Calculated properties

Q: What does r2SCAN give for BaB4S7 (Pmn2_1)?
A: The hull distance is 15 meV atom⁻¹, the cohesive energy is 4.82 eV/atom and the D_calc is 3.35 g cm⁻³.

Task: estimate the r2SCAN+U result for Sr2MnTiO6 (Fm-3m).
Answer: hull distance 0.0 meV atom⁻¹ and D_calc 5.44 g cm⁻³